## amorphous InGaZnO4 of low density (5.24 g/cm³), Zn atom (bonded to 3 O and 1 H; to 4 O without the defect; 1.98 Å from the defect) at an O vacancy holding one H (charge +1; as H on metal; the missing O was bonded to 2 Ga and 1 Zn; nearest metals Ga at 1.8 Å, Zn at 2.0 Å, Ga at 2.7 Å, Zn at 3.1 Å and Zn at 3.6 Å)
r2SCAN meta-GGA results
remark: not checked against measurements; a learned potential made the glass; without the cell's charged background, about 0.2 eV higher per unit of positive charge; with the core hole its sign may differ
initial-state Zn 1s binding-energy shift (relative to its element's mean in the defect-free film): 0.36 eV
initial-state Zn 1s binding-energy shift (relative to the same atom without the defect): 0.49 eV